Computed values

With RPBE, we obtain for ordered Hf$_{0.75}$Ti$_{0.25}$ (space group P6$_{3}$/mmc) (slab: large) a DFT (RPBE) adsorption energy for Cl* of -2.43 eV, a ΔE$_{ads}$(OH) at the RPBE level of -2.20 eV and a RPBE adsorption energy difference ΔE_Cl − ΔE_OH of -0.23 eV.
With RPBE, we obtain for Hf$_{7}$C$_{5}$Bi$_{4}$(0001) (space group P$\bar{3}$m1) (slab: large) a DFT (RPBE) adsorption energy for Cl* of 0.40 eV.
With RPBE, we obtain for Ni3SnGe (space group Pmma) (remark: −1.05 eV and −0.84 eV on other faces) a DFT (RPBE) adsorption energy for Cl* of -0.73 eV.
Calculations on MgCuZn(010) (space group Imma) with RPBE yield a DFT (RPBE) adsorption energy for Cl* of -1.63 eV, a ΔE$_{ads}$(OH) at the RPBE level of -1.27 eV and a RPBE adsorption energy difference ΔE_Cl − ΔE_OH of -0.37 eV.
Calculations on the (001) surface of Ti4GaGe3Sb3Te (space group P-4m2) (slab: large) with RPBE yield a DFT (RPBE) adsorption energy for Cl* of 0.26 eV.
With RPBE, we obtain for Cu$_{13}$Be$_{3}$Ge$_{2}$(10$\bar{1}$0) (space group P$\bar{6}$m2) a DFT (RPBE) adsorption energy for Cl* of -0.77 eV, a ΔE$_{ads}$(OH) at the RPBE level of -0.32 eV and a RPBE adsorption energy difference ΔE_Cl − ΔE_OH of -0.45 eV.
With RPBE, we obtain for MgBeGa(210) (space group Pnma) (slab: large) a DFT (RPBE) adsorption energy for Cl* of -1.99 eV, a ΔE$_{ads}$(OH) at the RPBE level of -1.99 eV and a RPBE adsorption energy difference ΔE_Cl − ΔE_OH of 0.00 eV.
With RPBE, we obtain for Ni$_{6}$SnSb(010) (space group Pmm2) (slab: large) a DFT (RPBE) adsorption energy for Cl* of -0.99 eV.
With RPBE, we obtain for the (001) surface of GaTi4Ge3Te4 (space group P-42m) (slab: large) a DFT (RPBE) adsorption energy for Cl* of 0.21 eV.
Calculations on Mg$_{14}$InPb(100) (space group P4/mmm) with RPBE yield a DFT (RPBE) adsorption energy for Cl* of -1.99 eV, a ΔE$_{ads}$(OH) at the RPBE level of -1.56 eV and a RPBE adsorption energy difference ΔE_Cl − ΔE_OH of -0.43 eV.